Simulation summary

## lithium indium oxide (LiInO₂) [R-3m]
RPA@r2SCAN results
heat of formation: -1.97 eV/atom